- P on Si's site with added H near the interface of HfO2/SiO2 on Si0.75Ge0.25(001) strained to Si, Si0.75Ge0.25 side, 3.1 Å from interface 1, i.e. the upper (001) face of Si0.75Ge0.25 meeting SiO2: HSE06 hybrid DFT (remark: one site in one model; the passivant doesn't stay bonded at the defect; not checked against measurements) binding energy (positive if bound) relative to interstitial H 6.6 Å into the Si0.75Ge0.25 (Fermi level at the VBM of Si0.75Ge0.25) -0.01 eV, binding energy (positive if bound) relative to interstitial H 6.6 Å into the Si0.75Ge0.25 (Fermi level at mid-gap of Si0.75Ge0.25) 0.90 eV, binding energy (positive if bound) relative to interstitial H 6.6 Å into the Si0.75Ge0.25 (Fermi level at the CBM of Si0.75Ge0.25) 0.99 eV
- bare hexagonal La2O3(0001), N atom (in C6H18HfN3; bonded to 2 C and Hf, and to La of the surface) of the adsorbed product of the step Hf(NMe2)4 → Hf(NMe2)3* + NMe2*, coverage 0.83 per nm²: PBEsol ΔSCF on r²SCAN+rVV10 geometries (remark: its lab check passed, but had no case like this; the product may have lower forms; a little less sure, as it converged slowly) N 1s core ionization energy (relative to the vacuum level of the surface with no adsorbate, calibrated using one experimental peak) 402.22 eV
- α-cristobalite SiO2(101) with 4.9 Si-CH3 per nm², band of the rock of CH3 bonded to Si (mixed with the motion of the slab's own bonds; 16 modes per cell), 1.6 nm² cell: r²SCAN+rVV10 (remark: less sure, as it couples to atoms that were held) portion of the band attributable to the stated motion 69 %
- Ru(0001) (clean surface), reaction Hf(OtBu)4 → Hf(OtBu)3* + OtBu* (Hf(OtBu)4 = tetrakis(tert-butoxo)hafnium) at a full inhibitor layer of ethanol (bound by EtOH → C2H5O* + ½ H2; 5.7 per nm²), 1.57 nm² supercell: optB88-vdW//r²SCAN+rVV10 (remark: not checked against measurements; from a constrained structure, not a true saddle; the inhibitors move aside, over an unknown barrier) energy of the transition state with respect to the separated reactants 2.74 eV, activation barrier relative to the adsorbed state 3.89 eV, change in transition-state energy due to the inhibitor (inhibited − uninhibited, most favorable site on each) 4.67 eV